We ran PET-OMat-S (machine-learned potential) on CsErS2 [R-3m, #166] (under biaxial strain of +1.2% in the (0001) plane) and found that its strain energy per atom is 2.270 meV/atom and its mean in-plane stress (negative in compression) is 1.033 GPa.